[PBEsol ΔSCF on HSE06 geometries] amorphous Al2O3 on amorphous InGaZnO4, O atom (bonded to 3 Al at 1.77 to 1.97 Å; 4.0 Å into the amorphous Al2O3 from the interface) in a stack (remark: atoms' shifts narrowly missed their lab check; one small model of the interface): O 1s chemical shift from the average binding energy in the bulk-like region of the amorphous Al2O3 = 0.51 eV, initial-state contribution to the O 1s core-level shift relative to the mean line inside the amorphous Al2O3 = 0.53 eV, final-state screening component of the O 1s XPS shift from the mean line in the bulk-like region of the amorphous Al2O3 = -0.02 eV
[HSE06 ΔSCF on r2SCAN+rVV10 geometries] hydroxylated hexagonal La2O3(0001), with 10.0 OH per nm², O atom (in AlClHO; bonded to H and Al; accepting an H bond from O) of the adsorbed product of the step O-AlCl2* + H2O → O-AlCl(OH)* + HCl (earlier: AlCl3 monomer binds at O-H and loses Cl as HCl), coverage 0.83 per nm² (remark: its lab check passed, but had no case like this; one of several forms of this termination; the surface is metastable, as it has a lower form; the substrate's O line converged slowly; the product may have lower forms; a little less sure, as it converged slowly): O 1s CLS relative to the substrate component = 3.58 eV